PdNiSn4 in P4/mmm by HSE06 => electronic density of states near the Fermi level (within about 0.2 eV) 0.346 states/eV per atom
Na3VH6 in R-3 by PBEsol => electronic density of states near the Fermi level (within about 0.2 eV) 0.700 states/eV per atom, electron spin polarization in an energy window around EF 100 %, largest atomic spin magnetic moment 1.322 μB
Li1 Rh1 in P-6m2 by r²SCAN => electronic density of states near the Fermi level (within about 0.2 eV) 0.811 states/eV per atom, intraband plasma frequency ωp (isotropic average) 7.277 eV, basal-plane Drude plasma energy ħω_p 8.901 eV, product of resistivity and electron mean free path, averaged over directions 7.338 10⁻¹⁶ Ω m², (ρλ)_ab 4.907 10⁻¹⁶ Ω m²
ScZrV2As2 in I4mm by PBEsol => electronic density of states near the Fermi level (within about 0.2 eV) 0.425 states/eV per atom, VRH shear modulus G 84.73 GPa, Young's modulus (Voigt–Reuss–Hill average) 214.5 GPa, elastic modulus C11 219.9 GPa, elastic modulus C12 131.7 GPa, elastic modulus C13 95.44 GPa
HfVW2 in F-43m, on the lattice of NbVW2 by LDA => electronic density of states near the Fermi level (within about 0.2 eV) 1.089 states/eV per atom, Fermi-surface average of vF 5.307 10⁵ m/s
CaYC4 in Cmmm, +2% uniaxial strain along [001] by HSE06 => electronic density of states near the Fermi level (within about 0.2 eV) 0.132 states/eV per atom, strain energy 2.439 meV/atom, longitudinal stress in uniaxial tension (+) or compression (−) 2.701 GPa
RhAg in Pm-3m by PBEsol => electronic density of states near the Fermi level (within about 0.2 eV) 1.102 states/eV per atom, Fermi-surface average of vF 3.638 10⁵ m/s, electron spin polarization in an energy window around EF -45.37 %, largest atomic spin magnetic moment 0.962 μB
Ge1 Pt1 Zr1 in P21/m by PBEsol => electronic density of states near the Fermi level (within about 0.2 eV) 0.536 states/eV per atom, VRH shear modulus G 40.76 GPa, Young's modulus (Voigt–Reuss–Hill average) 111.3 GPa, Poisson's ratio from the Hill-averaged bulk and shear moduli 0.366, polycrystalline longitudinal sound velocity 4.077 km/s, polycrystalline transverse sound velocity 1.877 km/s
Bi2 Ga1 In1 in P-4m2 by TASK => electronic density of states near the Fermi level (within about 0.2 eV) 0.028 states/eV per atom
Mg3 Ru1 Sc2 in P4/mmm by HSE06 => electronic density of states near the Fermi level (within about 0.2 eV) 0.352 states/eV per atom
Nb2 P4 Ta1 W1 in Fmm2 by LDA => electronic density of states near the Fermi level (within about 0.2 eV) 0.311 states/eV per atom
Ga1 Ir3 V2 in P4/mmm by LDA => electronic density of states near the Fermi level (within about 0.2 eV) 0.814 states/eV per atom
Ga2 Pt3 Zn1 in P4/mmm by HSE12s => electronic density of states near the Fermi level (within about 0.2 eV) 0.228 states/eV per atom
CoBiS in Pmn21, +2.25% biaxial strain in the (010) plane, other dimensions held by r²SCAN => electronic density of states near the Fermi level (within about 0.2 eV) 0.254 states/eV per atom, strain energy 13.39 meV/atom, half-trace of the in-plane stress tensor (compression negative) 4.982 GPa
Mg2 Pd1 Sc2 in I4/mmm by SCAN => electronic density of states near the Fermi level (within about 0.2 eV) 0.563 states/eV per atom
Al3 Pt1 Rh1 Ru1 in Amm2 by HSE12 => electronic density of states near the Fermi level (within about 0.2 eV) 0.138 states/eV per atom